HSE06 gives C<sub>13</sub>H<sub>11</sub>NO (space group #2) a calculated E<sub>g</sub> (direct) of 4.20 eV and a calculated band gap in the presence of spin-orbit coupling of 4.08 eV.
HSE06 predicts that Be2Ge2AsP3 (space group C2) has a calculated E<sub>g</sub> (direct) of 1.81 eV and a calculated band gap in the presence of spin-orbit coupling of 1.44 eV.
HSE06 gives Ag<sub>3</sub>RhF<sub>6</sub> (space group #69) a calculated E<sub>g</sub> (direct) of 2.61 eV and a calculated band gap in the presence of spin-orbit coupling of 2.45 eV.
HSE06 predicts that TlSrTeI (space group #160) has a calculated E<sub>g</sub> (direct) of 2.95 eV, a calculated band gap in the presence of spin-orbit coupling of 2.61 eV and a calculated spin-orbit-corrected direct band-gap energy of 2.63 eV.
HSE06 predicts that LiCm5S8 (space group I-4) has a calculated E<sub>g</sub> (direct) of 2.44 eV and a calculated band gap in the presence of spin-orbit coupling of 2.32 eV.
HSE06 predicts that KNa<sub>2</sub>NpCl<sub>6</sub> (space group #146) has a calculated E<sub>g</sub> (direct) of 3.85 eV.
HSE06 gives Pb2Al2Si2O9 (space group Pbcn) a calculated E<sub>g</sub> (direct) of 3.87 eV, a calculated band gap in the presence of spin-orbit coupling of 3.69 eV and a calculated spin-orbit-corrected direct band-gap energy of 3.69 eV.
HSE06 gives CaLaNS (space group R3m) a calculated E<sub>g</sub> (direct) of 2.96 eV and a calculated band gap in the presence of spin-orbit coupling of 2.84 eV.